compound  symmetry  method  calculated band gap [eV]
TlY2BiO7  P21/c  hybrid DFT (HSE06)  2.0